DFT results

AgScGeO4 in I-4 by MACE-MPA-0 (machine-learned potential) -> E_form -2.07 eV atom⁻¹
CdSnAsSb in Cc, #9 by optB88-vdW -> E_form -0.06 eV atom⁻¹